Simulation summary

Calculations on orthorhombic Ba₂Pd₂Al (Fdd2) with r²SCAN yield an absorption cross section per particle volume (C_abs/V) for a small sphere immersed in water, 400 to 700 nm of 26 μm²/μm³ and an absorption cross section per particle volume (C_abs/V) for a small sphere immersed in water, 700 to 1350 nm of 6.5 μm²/μm³.

Calculations on Y6SnGe2Se3 (C2/m) with r²SCAN+rVV10 yield an absorption cross section per particle volume (C_abs/V) for a small sphere immersed in water, 400 to 700 nm of 16 μm²/μm³ and an absorption cross section per particle volume (C_abs/V) for a small sphere immersed in water, 700 to 1350 nm of 6.9 μm²/μm³.

With r²SCAN+rVV10, we obtain for CaSn2P2 (R-3m) an absorption cross section per particle volume (C_abs/V) for a small sphere immersed in water, 400 to 700 nm of 6.0 μm²/μm³ and an absorption cross section per particle volume (C_abs/V) for a small sphere immersed in water, 700 to 1350 nm of 2.2 μm²/μm³.

With r²SCAN, we obtain for Cu5Zn3 (Cmmm) an absorption cross section per particle volume (C_abs/V) for a small sphere immersed in water, 400 to 700 nm of 26 μm²/μm³ and an absorption cross section per particle volume (C_abs/V) for a small sphere immersed in water, 700 to 1350 nm of 0.52 μm²/μm³.